Calculated properties

formula & symmetry & case & method & substitution energy [eV] \\
\hline
Sc₅RhAg₄ intermetallic & No. 123 & Ti(Sc) (next to 8 Ag), site fraction 1/20 & PBEsol & 0.94 \\
Ca₄Cu₃Al intermetallic & No. 25 & Pt(Cu) (site 1 of 3), site fraction 1/12 & PBEsol & -1.80 \\